DFT results

revTPSS gives Ag2SiSe3 (space group Cmc21) (remark: doubtful: it includes the strain energy of another functional's geometry) a ΔEf of -0.17 eV per atom.
HSE06 hybrid DFT gives SrCa2Cu9 (space group C2/m) (remark: doubtful: it includes the strain energy of another functional's geometry) a ΔEf of -0.05 eV per atom.